DFT results

compound & symmetry & case & theory & remark & result \\
\hline
single Cd atom on free-standing monolayer 1H-MoSe$_{2}$ with a V_MoSe6 vacancy complex (one Mo and its six Se neighbours missing) & - & - & HSE06+rVV10 on r2SCAN+rVV10 geometries & the same calculation in r2SCAN+rVV10 missed its lab check; the empty opening is metastable & adsorption energy at the most stable site, relative to the isolated atom (positive = bound) 3.43 eV; energy relative to an adatom on the pristine sheet at its deepest site -3.17 eV \\
amorphous In-Ga-Zn oxide (In:Ga:Zn = 1:2:1) & - & O atom (bonded to 1 In and 2 Ga; 2.95 Å from the defect) at an O vacancy (charge +2; the missing O was bonded to 1 In and 2 Ga; nearest metals In at 2.4 Å, Ga at 2.4 Å, Zn at 2.7 Å, Zn at 2.8 Å and Zn at 3.0 Å) & LAK on r2SCAN geometries & such values missed their lab check; a learned potential made the glass & ¹⁷O quadrupole coupling C_Q (eQV_zz/h) 5.38 MHz \\
reaction Hf(CH3O)(MeCp)* → Hf(MeCp)* + CH3O* on Hf/N-terminated HfN(100) & - & - & harmonic transition-state theory on RPBE//rev-vdW-DF2 & - & log10(k$_{1}$/s⁻¹), forward step, T = 200 °C -1.6; log10(k$_{1}$/s⁻¹), forward step, T = 300 °C 0.9; log10(k$_{1}$/s⁻¹), forward step, T = 400 °C 2.7; log10 of the reverse rate constant in s⁻¹ at 300 °C, per site at unit coverages 3.2 \\
Ir (iridium) & Fm$\bar{3}$m & randomly distributed substitutional Ge on Ir sites, concentration of 2.9 per 100 host sites & DFT-PBEsol & - & root mean square deviation (RMSD) of atomic positions from the lattice sites 0.02 Å; largest principal strain against the perfect crystal at equal volume, in any cell, uncertain by up to 2 points 0.1 % \\